{"compound": "Ga2AgCo", "space_group": "Amm2, orthorhombic", "method": "DFT-PBE", "density of states within about 0.2 eV of the Fermi level [states/eV per atom]": 0.499, "mean Fermi velocity [10⁵ m/s]": 5.225}